First-principles data

MgZn5O6 in No. 6, neutral Va_Zn defect (site 2 of 5), 24-atom host supercell, chemical potentials taken from the elemental phases by GGA-PBEsol -> formation enthalpy 5.56 eV
TiAgCu4 in No. 216, neutral Ag_Cu defect, 24-atom host supercell, chemical potentials taken from the elemental phases by r²SCAN+SOC -> formation enthalpy 0.85 eV
SnZrNb2S8 in No. 10, neutral Nb_i defect, 24-atom host supercell, chemical potentials taken from the elemental phases by SG4 (remark: doubtful: it includes the strain energy of another functional's geometry) -> formation enthalpy -1.85 eV
CaAg6In6 in No. 12, neutral C_i defect, 26-atom host supercell, chemical potentials taken from the elemental phases by PET-OMAD-S (machine-learned potential) -> formation enthalpy 3.54 eV
Sc6Sb5Se in No. 12, neutral Va_Sc defect (site 1 of 2), 36-atom host supercell, chemical potentials taken from the elemental phases by MACE-MPA-0 (machine-learned potential) -> formation enthalpy 2.59 eV
Ag4Zn3 in No. 139, neutral Va_Ag defect (site 1 of 2), 35-atom host supercell, Zn-rich regime by GGA-PBEsol -> formation enthalpy 0.51 eV
Ta3W4Mo2 in P-3m1, neutral Ta-on-W antisite (next to 3 Mo, 4 Ta and 1 W), 36-atom cell, from the pure elements by PET-OMAD-S (machine-learned potential) -> formation enthalpy 0.00 eV
Ga5AlN5As in P3m1, neutral Al interstitial, 48-atom cell, from the pure elements by DFT-LDA (remark: doubtful: it includes the strain energy of another functional's geometry) -> formation enthalpy 0.56 eV
Pd4In3Al in No. 146, neutral Va_Al defect, 32-atom host supercell, chemical potentials taken from the elemental phases by HSE06 hybrid DFT (remark: doubtful: it includes the strain energy of another functional's geometry) -> formation enthalpy 2.79 eV
ScPtGe in Pnma, neutral Pt interstitial, 24-atom cell, from the pure elements by optB88-vdW (remark: doubtful: it includes the strain energy of another functional's geometry) -> formation enthalpy 1.73 eV
Sr2Cu4GaSn3 in P-4m2, neutral Sn vacancy (4-fold site), 30-atom cell, from the pure elements by PET-MAD-S 1.6 (machine-learned potential) -> formation enthalpy 1.78 eV
Zr3InN2 in No. 194, neutral Va_N defect, 36-atom host supercell, chemical potentials taken from the elemental phases by SG4 (remark: doubtful: it includes the strain energy of another functional's geometry) -> formation enthalpy 3.58 eV
Sr2PtZn7 in No. 115, neutral Xe_i defect, 30-atom host supercell, chemical potentials taken from the elemental phases by HSE06 hybrid DFT (remark: doubtful: it includes the strain energy of another functional's geometry) -> formation enthalpy 7.08 eV
Ca5Bi3O12 in P-62m, neutral Bi vacancy, 40-atom cell, from the pure elements by HSE06 hybrid DFT (remark: doubtful: it includes the strain energy of another functional's geometry) -> formation enthalpy 6.69 eV
Sn2Sb2Te5 in No. 164, neutral Va_Te defect (next to 3 Sb), 36-atom host supercell, chemical potentials taken from the elemental phases by r²SCAN+rVV10 -> formation enthalpy 1.85 eV
Y4Au3Zn in No. 25, neutral Va_Zn defect, 32-atom host supercell, chemical potentials taken from the elemental phases by GGA-PBEsol -> formation enthalpy 1.13 eV